Calculations on CuPS3 (#136) with r²SCAN+rVV10 yield a formation energy of -0.30 eV/atom.